Computed values

When the gas-phase reaction Ir(acac)(C4H6) → Ir(acac) + butadiene (C4H6: butadiene, acac: acetylacetonato) is calculated with PBE0-D3(BJ), the shortest Ir-C distance to the leaving group in the reactant geometry is 2.072 Å, the maximum Ir–C bond distance to the dissociating ligand in the undissociated reactant is 2.098 Å, the total WMBO to the leaving ligand is 2.25, the q_Bader(leaving ligand) in the reactant is -0.18 e and the non-ZPE-corrected dissociation energy to fragments in their unrelaxed geometries is 640 kJ/mol.

We ran PBE0-D3(BJ) on the gas-phase reaction IrCp(vtms)(CO) → IrCp(CO) + SiMe3(vinyl) (vtms: vinyltrimethylsilane) and found that its shortest Ir-C distance to the leaving group in the reactant geometry is 2.107 Å, its maximum Ir–C bond distance to the dissociating ligand in the undissociated reactant is 2.140 Å, its total WMBO to the leaving ligand is 1.15, its q_Bader(leaving ligand) in the reactant is -0.17 e and its non-ZPE-corrected dissociation energy to fragments in their unrelaxed geometries is 358 kJ/mol.